{"formula": "FeGaRh2O6", "sg": "Pc, #7", "xc": "r2SCAN+U", "calculated density [g cm⁻³]": 6.91, "energy above the lowest-energy combination of other phases [meV/atom]": 18}
{"formula": "TlCuPTeSe2", "sg": "P21/c, #14", "xc": "DFT-r2SCAN", "calculated density [g cm⁻³]": 5.82, "energy above the lowest-energy combination of other phases [meV/atom]": 35, "cohesive energy [eV atom⁻¹]": 3.02}
{"formula": "NiZnAl4", "sg": "P4/mcc, #124", "xc": "DFT-r2SCAN", "calculated density [g cm⁻³]": 4.37, "energy above the lowest-energy combination of other phases [meV/atom]": 48, "cohesive energy [eV atom⁻¹]": 3.64, "total DOS at the Fermi energy [per eV per atom]": 0.32}
{"formula": "MgTaV2O6", "sg": "P1, #1", "xc": "r2SCAN+U", "calculated density [g cm⁻³]": 6.24, "energy above the lowest-energy combination of other phases [meV/atom]": 21}
{"formula": "Zn10Ni3O16", "sg": "P2/m, #10", "xc": "r2SCAN+U", "calculated density [g cm⁻³]": 6.20, "energy above the lowest-energy combination of other phases [meV/atom]": 113}
{"formula": "ZnGaPS", "sg": "P3m1, #156", "xc": "DFT-r2SCAN", "calculated density [g cm⁻³]": 4.12, "cohesive energy [eV atom⁻¹]": 3.40}
{"formula": "Sc2SnS4", "sg": "Pnma", "xc": "DFT-r2SCAN", "calculated density [g cm⁻³]": 3.70, "energy above the lowest-energy combination of other phases [meV/atom]": 35, "cohesive energy [eV atom⁻¹]": 4.98}
{"formula": "Rb4Zn6Ga4SnSb12", "sg": "I-43m, #217", "xc": "DFT-r2SCAN", "calculated density [g cm⁻³]": 5.59, "cohesive energy [eV atom⁻¹]": 2.43}
{"formula": "SnSi2O6", "sg": "C2/c, #15", "xc": "DFT-r2SCAN", "calculated density [g cm⁻³]": 4.12, "energy above the lowest-energy combination of other phases [meV/atom]": 52, "cohesive energy [eV atom⁻¹]": 5.88}
{"formula": "Mo5SiP4", "sg": "P-6m2, #187", "xc": "DFT-r2SCAN", "calculated density [g cm⁻³]": 7.23, "energy above the lowest-energy combination of other phases [meV/atom]": 25, "cohesive energy [eV atom⁻¹]": 5.26, "total DOS at the Fermi energy [per eV per atom]": 0.46}
{"formula": "NbMo2C2", "sg": "R-3m, #166", "xc": "DFT-r2SCAN", "calculated density [g cm⁻³]": 8.55, "energy above the lowest-energy combination of other phases [meV/atom]": 66, "cohesive energy [eV atom⁻¹]": 6.86, "total DOS at the Fermi energy [per eV per atom]": 0.48}
{"formula": "ordered Cd0.5Zn0.5O", "sg": "P3m1, #156", "xc": "DFT-r2SCAN", "calculated density [g cm⁻³]": 6.26, "energy above the lowest-energy combination of other phases [meV/atom]": 92, "cohesive energy [eV atom⁻¹]": 3.41}
{"formula": "Ti5Cd2C3", "sg": "R-3m", "xc": "DFT-PBEsol", "calculated density [g cm⁻³]": 6.10, "energy above the lowest-energy combination of other phases [meV/atom]": 7, "total DOS at the Fermi energy [per eV per atom]": 0.44}
{"formula": "Cs6MnO4", "sg": "P63mc, #186", "xc": "r2SCAN+U", "calculated density [g cm⁻³]": 5.26, "energy above the lowest-energy combination of other phases [meV/atom]": 68}
{"formula": "ZnSc12N13", "sg": "I4/m, #87", "xc": "DFT-r2SCAN", "calculated density [g cm⁻³]": 4.45, "energy above the lowest-energy combination of other phases [meV/atom]": 60, "cohesive energy [eV atom⁻¹]": 6.26, "total DOS at the Fermi energy [per eV per atom]": 0.16}
{"formula": "Sc7O8", "sg": "Fm-3m", "xc": "DFT-PBEsol", "calculated density [g cm⁻³]": 4.38, "energy above the lowest-energy combination of other phases [meV/atom]": 25, "total DOS at the Fermi energy [per eV per atom]": 0.31}